Computed values

Calculations on Rb4Cl3Br (space group No. 139) with DD-r2SCANH yield a calculated widest DOS gap near the Fermi level E_F of 8.119 eV and a calculated energy gap between occupied and unoccupied states of 8.119 eV.
With optPBE-vdW, we obtain for the V_Ga^{0} defect (next to 4 P) in In5Ga2P5As2 (space group No. 44) (28-atom supercell) a calculated widest DOS gap near the Fermi level E_F of 0.398 eV and a calculated energy gap between occupied and unoccupied states of 0.000 eV.
Calculations on N substituting for S in Na2CdSTe (space group P3m1) (25% N) with PBEsol+D3 (remark: doubtful) yield a calculated widest DOS gap near the Fermi level E_F of 0.556 eV.
With HSE06, we obtain for NaCuCdS2 (space group No. 156) a calculated widest DOS gap near the Fermi level E_F of 1.227 eV and a calculated energy gap between occupied and unoccupied states of 1.227 eV.